First-principles data

Within r2SCAN+rVV10, Heusler Co2FeGa(100)/hexagonal WC(10-10) is found to have a separation work of 6.01 J m-2, a shortest distance across the interface of 1.99 angstrom and a work function difference (Co2FeGa minus WC) of -1.25 eV. In(101)/NaF(001) was studied in r2SCAN+rVV10 (remark: this method failed a lab check: a work of adhesion's change between two substrates), where its ideal work of separation (W_sep) equals 0.280 J m-2, its Wad (capped at 2γ_metal) equals 0.280 J m-2 and its Young contact angle θY equals 117 °. tetragonal ScPO4(100)/orthorhombic Ca3AsN(110) was studied in r2SCAN+rVV10, where its separation work equals 0.873 J m-2, its shortest distance across the interface equals 2.39 angstrom and its interface dipole barrier equals 1.03 eV. Within r2SCAN+rVV10, orthorhombic In4Te3(010)/cubic Th3P4(110) is found to have a separation work of 0.937 J m-2, a shortest distance across the interface of 2.51 angstrom and an interface dipole barrier of 0.197 eV.